Mo3GaB3 (Imm2) was studied in DFT-PBEsol, where its V/N equals 11 Å³/atom. A neutral Rb vacancy (V(Rb)) in CsRbK2OI2 (I4mm, No. 107) (supercell size: 35 atoms, reference: pure elements) was studied in SevenNet-0 (machine-learned potential), where its defect formation enthalpy ΔH_f equals 1.7 eV. A neutral Pt vacancy (V(Pt)) (site 2 of 5) in NbMnPt14 (P4/mmm, No. 123) (32-atom supercell) was studied in r²SCAN+rVV10 (remark: doubtful), where its total magnetization of the cell equals 9.12 Bohr magnetons. A neutral As-on-Ga antisite (next to 2 N) in Ga3B5N4As4 (Cm) (32-atom cell) was studied in DFT-r2SCAN, where its mean density of states in a window of roughly ±0.4 eV centred on E_F equals 0.084 states/eV per atom.